Calculations on the band of the symmetric C-H stretch of CH3 bonded to Si (2 modes per cell) at the reacting site after the step N-H* + SiMe3(NMe2) → N-SiMe2(NMe2)* + CH4 on β-Si3N4(0001) with surface densities of 6.0 nm⁻² for NH2 and 6.0 nm⁻² for NH (1.5 nm² surface cell) with r2SCAN+rVV10 (remark: not checked against measurements; the product may have lower forms) yield a per-cell infrared absorption intensity for light polarized normal to the surface of 5.9 km/mol. Calculations on the band of the bend of OH bonded to two Al (one mode per cell) at the reacting site after the step O-MoF5* + H2O → O-MoF4(OH)* + HF (earlier: MoF6 binds at O-H and loses F as HF) on hydroxylated α-Al2O3(0001) (15.3 bridging OH/nm²) (1.4 nm² surface cell) with r2SCAN+rVV10 (remark: not checked against measurements; the product may have lower forms; less sure, as it couples to atoms that were held) yield a per-cell infrared absorption intensity for light polarized normal to the surface of 4.5 km/mol. Calculations on the band of the rock of SiH3 bonded to Ge (4 modes per cell) at the reacting site after the step Si2H6(g) → SiH3* + SiH3* (at the two atoms of one dimer (bare Ge and bare Ge)) on otherwise H-terminated Si(001)-2×1 (2.4 nm² surface cell) with rev-vdW-DF2 (remark: not checked against measurements; the product may have lower forms) yield a per-cell infrared absorption intensity for light polarized normal to the surface of 0.7 km/mol. With GGA-PBEsol, we obtain for the band of the rock of CH3 bonded to N (mixed with the rock of CH3 bonded to C; the higher in wavenumber of 2 such; 2 modes per cell) at the reacting site after the step O-H* + O-Hf(NEtMe)3* → (O)2Hf(NEtMe)2* + HNEtMe (earlier: Hf(NEtMe)4 binds at O-H and loses NEtMe as HNEtMe) on amorphous SiO2 with 4.1 OH per nm² (1.5 nm² cell) (remark: not checked against measurements; one small patch, and a learned potential made the glass; the product may have lower forms) a per-cell infrared absorption intensity for light polarized normal to the surface of 39 km/mol. Calculations on the band of the skeletal bend at N bonded to two C, Hf and Si (mixed with the skeletal bend at Si bonded to two C, N and O; one mode per cell) at the reacting site after the step O-H* + SiMe2(NMe2)2 → O-SiMe2(NMe2)* + HNMe2 on HfO2(-111) (monoclinic, hydroxylated, terminal OH 2.3/nm², bridging OH 2.3/nm²) (1.3 nm² surface cell) with GGA-PBEsol (remark: not checked against measurements; the product may have lower forms) yield a per-cell infrared absorption intensity for light polarized normal to the surface of 2.0 km/mol. Calculations on the band of the bend of OH bonded to three In (the lower in wavenumber of 2 such; 3 modes per cell) at the reacting site before the step O-H* + HfCl4 → O-HfCl3* + HCl on hydroxylated bixbyite-type In2O3(111) (3.4 bridging OH nm⁻²) (1.8 nm² surface cell) with r2SCAN+rVV10 (remark: not checked against measurements) yield a per-cell infrared absorption intensity for light polarized normal to the surface of 5.3 km/mol. With r2SCAN+rVV10, we obtain for the band of the symmetric Si-N stretch of NH bonded to two Si (one mode per cell) on NH2/OH/NH-terminated amorphous Si2N2O (1.7, 3.4 and 3.4 groups/nm², respectively) (1.2 nm² surface cell) (remark: not checked against measurements; one small patch, and a learned potential made the glass; less sure, as it couples to atoms that were held) a per-cell infrared absorption intensity for light polarized normal to the surface of 9.9 km/mol. Calculations on the band of the antisymmetric C-H stretch of CH3 bonded to N (the lower in wavenumber of 2 such; 9 modes per cell) at the reacting site after the step O-H* + Hf(NMe2)4 → O-Hf(NMe2)3* + HNMe2 on Ge(100)-(2×1), with one OH and one H on each dimer, and every OH on the same side of the row (1.3 nm² cell) with GGA-PBEsol (remark: not checked against measurements; the product may have lower forms) yield a per-cell infrared absorption intensity for light polarized normal to the surface of 97 km/mol. With GGA-PBEsol, we obtain for the band of the symmetric C-H stretch of CH3 bonded to N (5 modes per cell) at the reacting site after the step N-H* + Hf(NMe2)4 → N-Hf(NMe2)3* + HNMe2 on AlN(10-10), with one NH2 on each top Al and one H on each top N (0.9 nm² cell) (remark: not checked against measurements; the product may have lower forms) a per-cell infrared absorption intensity for light polarized normal to the surface of 25 km/mol. Calculations on the band of the Mo-O stretch of OH bonded to Mo and Zn (mixed with the skeletal bend at Zn bonded to four O; bend of OH bonded to three Zn; one mode per cell) at the reacting site after the step O-H* + MoO2Cl2 → O-MoO2Cl* + HCl on hydroxylated wurtzite ZnO(0001), with 5.6 bridging OH per nm² (1.1 nm² cell) with rev-vdW-DF2 (remark: not checked against measurements; the slab has an unscreened polarization field; the product may have lower forms) yield a per-cell infrared absorption intensity for light polarized normal to the surface of 0.0 km/mol. With GGA-PBEsol, we obtain for the band of the symmetric Ru-O stretch of O bonded to three Ru (mixed with the motion of the slab's own bonds; 4 modes per cell) on Ru(0001), with a quarter layer of O in hcp hollows (2×2) (1.0 nm² surface cell) (remark: not checked against measurements) a per-cell infrared absorption intensity for light polarized normal to the surface of 12 km/mol. With GGA-PBEsol, we obtain for the band of the bend of OH bonded to two La (mixed with the bend of OH bonded to three La; the lower in wavenumber of 2 such; one mode per cell) on hydroxylated h-La2O3(0001) (10.0 OH nm⁻²) (1.2 nm² surface cell) (remark: not checked against measurements; one of several forms of this termination) a per-cell infrared absorption intensity for light polarized normal to the surface of 13 km/mol. Calculations on the band of the C-H stretch of CH bonded to C and Si (2 modes per cell) at the reacting site after the step C2H2(g) → C2H2* (at the two atoms of one dimer (bare Si and bare Si)) on otherwise H-covered 3C-SiC(001)-2×1 (1.5 nm² surface cell) with GGA-PBEsol (remark: not checked against measurements; the product may have lower forms; rough, from few k-points) yield an in-plane IR intensity per cell (x + y) of 5.6 km/mol. Calculations on the band of the bend of OH bonded to two Zn (the highest in wavenumber of 3 such; one mode per cell) on amorphous InGaZnO4 slab bearing 6.9 OH per square nanometer of surface (1.2 nm² surface cell) with GGA-PBEsol (remark: not checked against measurements; one small patch, and a learned potential made the glass) yield a per-cell infrared absorption intensity for light polarized normal to the surface of 1.4 km/mol.